Calculated properties

Task: estimate the GAM result for Ir2ZnAl (P4/mmm).
Answer: volume per atom 13.7 Å³/atom

Q: What does SevenNet-l3i5 (machine-learned potential) give for LaNi2In (Pmma)?
A: The volume per atom is 19.6 Å³/atom.